amorphous SiO2 surface carrying 4.1 × 10¹⁴ OH/cm², band of the bend of OH bonded to Si (the highest in wavenumber of 3 such; one mode per cell) at the reacting site before the step O-H* + Hf(NEtMe)4 → O-Hf(NEtMe)3* + HNEtMe, computational cell 1.5 nm² in area by PBEsol (remark: not checked against measurements; one small patch, and a learned potential made the glass; rough, from few k-points) => in-plane IR intensity per cell (x + y) 200 km/mol